Within r²SCAN+rVV10 with HSE06 band edges, antisite La on the Zn sublattice in La<sub>2</sub>MgZnTe<sub>5</sub> (Cmc2<sub>1</sub>, #36) (remark: further charges may be stable) is found to have an E(+/0) - E<sub>VBM</sub> of 1.34 eV and an E<sub>CBM</sub> - E(+/0) of 0.04 eV.